Computed values

[r²SCAN] CdS (F-43m), (111) surface, 20.4 Å slab, relaxed in the 1×1 cell, cut between atomic planes 2.54 Å apart, with Cd outermost on one side and S on the other, on the side cut with S outermost, for the outermost S atom (remark: may depend on the slab's thickness): atomic displacement along the outward surface normal from the bulk-truncated position = -0.04 Å, magnitude of the lateral shift from the unrelaxed bulk position = 2.40 Å, partial charge from Bader analysis = -0.76 e, minimum S-Cd distance = 2.514 Å
[optB86b-vdW] bilayer of GaSe-type Ga2SeTe (Te-Ga-Ga-Se from the bottom) on ZrSe2 in AbC CaaC stacking, anion positions in capital letters, lowest plane first, strained to remove the lattice mismatch (remark: not checked against measurements; rough, as the gap is nearly or fully closed): out-of-plane potential difference (top minus bottom, in vacuum) = 34.1 mV
[ωB97M-V/SMD//B3LYP-D4] ring-opening reaction between aqueous H₂PO₄⁻ and the strained-SiO₂ model compound Si(OH)₂O(SiH₂O) via Si–O scission at Si(OH)₂-O, extra explicit waters: 3, etchant: 1 M, mechanism: associative (remark: this method missed its lab check): electronic energy of the reactant complex relative to the isolated reactants = -58.7 kJ/mol, electronic energy of the first transition state (Si-O bond formation) relative to the separated reactants = -53.9 kJ/mol, electronic energy of INT (adduct) relative to infinitely separated reactants = -84.1 kJ/mol, ΔE(TS2, Si–O cleavage) relative to separated reactants = -70.5 kJ/mol, electronic energy of the product complex relative to the isolated reactants = -158.2 kJ/mol
[PBEsol at r2SCAN's lattice] GaN (gallium(III) nitride), Si_Ga–V_Ga, charge state -2, C1 symmetry (remark: the defect has a further local mode, which wasn't calculated): shortest Si–N bond length at the defect = 1.697 Å
[ωB97M-V/C-PCM//B3LYP-D4] the aqueous reaction S(O)2(OH)(OOH) + Ge(OH)2(GeH3)2 → H2SO4 + Ge(OH)2(GeH3)(OGeH3), undissociated molecules at 1 mol/L in pure water, no explicit solvent (remark: checked against only a few measurements): Gibbs free energy change for the reaction at 25 °C = -395.3 kJ/mol
[HSE06 ΔSCF on r2SCAN geometries] amorphous Ga2O3, Ga atom (neighbours O at 1.89, 1.94, 1.94 and 1.97 Å; H at 1.65 Å; nearest metal Ga at 2.79 Å; 1.65 Å from the defect) at interstitial H (charge -1; as H on metal; nearest metals Ga at 1.7 Å, Ga at 1.8 Å, Ga at 2.6 Å, Ga at 2.9 Å and Ga at 3.2 Å) (remark: not checked against measurements; a learned potential made the glass; usually not the lowest form at this charge; without the cell's charged background, about 0.2 eV higher per unit of positive charge): core-electron binding energy shift ΔCEBE of Ga 2p from the Ga mean in the defect-free film = -0.36 eV
[LAK on r2SCAN geometries] amorphous ternary oxide containing indium and zinc in a mole ratio of 5 to 1, In atom (bonded to 6 O; 2.67 Å from the defect) at interstitial H (charge +1; as a hydroxyl; nearest metals In at 2.6 Å, In at 2.7 Å, In at 2.8 Å, In at 2.9 Å and In at 3.1 Å) (remark: such values missed their lab check, which had only other elements; a learned potential made the glass): indium-115 quadrupolar coupling C_Q = -83 MHz
[r2SCAN on HSE06 geometries] α-aluminium oxide (R3̄c), Hf_Al–Zn_Al, charge -1, spin 1/2, about C1 symmetry, nucleus: Hf with 6 O at 1.96 to 2.20 Å, part of the defect and with the most spin: site spin magnetisation (Voronoi-cell integration) = 0.645 electrons
[r²SCAN] a-HfO₂ dosed with 0.8 HCl per nm², starting from the bare surface, recoil ejection of Cl from the surface, outermost Cl atom with 1 Cl-Hf bond to the surface, recoil along the outward surface normal, 1.19 nm² cell, 0 K (remark: not checked against measurements; a learned potential made the glass): ΔE for removal of neutral Cl to infinity (all atoms frozen) = 5.50 eV
[harmonic transition-state theory on RPBE//rev-vdW-DF2] the reaction BH2N(C(CH3)(NCH3))(CH3)* → BHN(C(CH3)(NCH3))(CH3)* + H* on Ru(10-15) (remark: a lower, chelated state may have been missed): log10(k1/s⁻¹), forward step, T = 200 °C = 12.2, log10(k1/s⁻¹), forward step, T = 300 °C = 12.4, log10(k1/s⁻¹), forward step, T = 400 °C = 12.5
[r2SCAN+rVV10//rev-vdW-DF2] decomposition of Ru(C₆H₆)* to Ru* + C₆H₆* on Al-terminated RuAl(100) pre-dosed with 9.3 Al per nm², A = 1.07 nm² (remark: this method puts whole depositions too far uphill): surface reaction energy ΔE, each adsorbate in its own cell = 1.38 eV
[r2SCAN ΔSCF on r2SCAN+rVV10 geometries] Si(100)(2×1) with 0.5 ML OH and 0.5 ML H paired on each dimer, with OH confined to one side of the row, O atom (in C3HCoNO4; bonded to C; accepting an H bond from O; one of 3 alike) of reacted Co(CO)3(NO) (turned into C3HCoNO4 (with H from the slab, on Si)), areal coverage of 0.85 per square nanometer (remark: not checked against measurements; the surface is metastable, as it has a lower form; other products may be lower): O 1s binding energy minus that of O bonded to C in gaseous Co(CO)₃(NO) = -2.66 eV, initial-state contribution to the O 1s core-level shift relative to O bonded to C in gas-phase Co(CO)₃(NO) = -0.86 eV, final-state relaxation contribution to the O 1s chemical shift from oxygen bonded to carbon in the free Co(CO)₃(NO) molecule = -1.80 eV